Computed values

AgO3Sc [P6_3cm], at 4 GPa by GGA-PBE -> lattice constant a 6.134 Å, cell length c 11.31 Å, theoretical density 5.429 g/cm3, ⟨d_NN⟩ 2.049 Å, shortest Sc nearest-neighbour distance 2.084 Å, distance from Sc to its farthest first-shell neighbor 2.374 Å
ordered Nb0.8Ta0.2N [R-3m] by GGA-PBE -> D(E) averaged from about 0.2 eV below to about 0.2 eV above E_F 0.479 states/eV per atom
AlGa5P6 [P3m1], +0.5% uniaxial strain along [1-100] by LDA -> electron band mass 0.16 m₀
ordered W0.75Mo0.25C [Amm2], +2.25% uniaxial strain along [100] by RPBE -> cell volume per atom 10.7 Å³/atom
elemental tantalum [Fm-3m] by WC (remark: doubtful: the cell is unstable against strain in DFT) -> elastic tensor component C11 112.3 GPa, elastic tensor component C12 257.2 GPa, elastic tensor component C44 48.97 GPa
RhCo2Ni [Pmm2], -1.2% uniaxial strain along [010] by GGA-PBE -> distance from Co to its farthest first-shell neighbor 2.654 Å, mean strain normal to the load axis 0.328 %
ordered Cd0.5Zn0.5O [R3m] by LDA (remark: without LO-TO splitting) -> ω_max(Γ) 583 cm⁻¹
GeO8SiSn2 [Pm], +0.75% biaxial strain in the (001) plane by GGA-PBEsol -> distance from O to its farthest first-shell neighbor 2.281 Å, strain component in the direction normal to (001) -0.871 %
AsB2N [P-6m2] by SCAN (remark: doubtful: it includes the strain energy of another functional's geometry) -> E_form 0.63 eV atom⁻¹
AsBrCu2 [P3m1], -3% uniaxial strain along [11-20] by GGA-PBEsol -> lattice constant a 3.585 Å, cell length c 7.274 Å, theoretical density 5.940 g/cm3, ⟨d_NN⟩ 2.326 Å, shortest Cu nearest-neighbour distance 2.250 Å, distance from Cu to its farthest first-shell neighbor 2.476 Å
BiKO2 [R-3m] by MACE-MPA-0 (machine-learned potential) -> elastic tensor component C44 26.97 GPa, ν_H 0.281, speed of sound (longitudinal, polycrystalline) 4.199 km s⁻¹, polycrystalline shear wave velocity 2.316 km s⁻¹, Debye temperature from elastic constants 292.0 K
Cd8SSeTe6 [Pmm2], -0.5% biaxial strain in the (100) plane by PET-OMAD-S (machine-learned potential) -> E_strain 0.363 meV atom⁻¹, average of the two in-plane principal stresses (tension taken as positive) -0.347 GPa
As3Ga2NSc2 [I4/mmm] by GGA-PBEsol -> bulk modulus B_0 98 GPa
6H-cadmium diiodide [P-3m1], +1.5% biaxial strain in the (0001) plane by HSE06@PBE -> calculated E_gap 3.00 eV; vs measured: unstrained CdI2 (phase not stated): band gap 3.5 eV
ScGa2AlS6 [R3] by GGA-PBEsol -> reciprocal of the direction-averaged inverse hole effective mass 0.867 m₀, G_VRH 30.15 GPa, E_Hill 81.57 GPa, elastic tensor component C11 146.3 GPa, elastic tensor component C12 76.43 GPa
Ca2N2Zn [I4/mmm] by GGA-PBEsol (remark: doubtful) -> direction-averaged optical dielectric constant 6.453, orientationally averaged refractive index in the long-wavelength limit 2.540